According to DFT-r2SCAN, cubic LaTiO3 in Pm-3m (+2.4% biaxial strain in the (001) plane, other dimensions held) has a calculated energy gap of 0.00 eV. In the lab, unstrained LaTiO3 (orthorhombic perovskite, Pbnm, Pnma) shows a band gap of 0.2 eV.
According to PBE0@PBE, monoclinic W<sub>3</sub>MoS<sub>6</sub>Te<sub>2</sub> in Pm (+1.5% biaxial strain in the (001) plane, other dimensions held) has a calculated energy gap of 1.76 eV.
At the DFT-PBE level, trigonal Ag<sub>2</sub>CuGe in P3m1 (at 5 GPa) shows a calculated energy gap of 0.00 eV.
According to DFT-r2SCAN, a two-dimensional (2D) nanosheet of Sn<sub>2</sub>ZrPtS<sub>4</sub>Se<sub>4</sub> (+1.5% uniaxial strain in its plane, at right angles to a shortest lattice vector) has a calculated energy gap of 0.84 eV.
At the DFT-PBE level, tetragonal NiCu<sub>2</sub> in I4/mmm shows a calculated energy gap of 0.00 eV.
According to RPBE, orthorhombic Sc<sub>3</sub>AlN<sub>4</sub> in Cmmm (-0.8% biaxial strain in the (001) plane) has a calculated energy gap of 0.31 eV.
According to HSE06@PBE, zinc-blende GaAs in F-43m (-2% biaxial strain in the (110) plane) has a calculated energy gap of 1.37 eV. In experiments on unstrained GaAs (zincblende, F-43m), the band gap is 1.43 eV.
According to HSE06@PBE, trigonal Ga<sub>2</sub>AlP<sub>3</sub> in P3m1 (+2.4% uniaxial strain along [1-100], other dimensions held) has a calculated energy gap of 2.18 eV.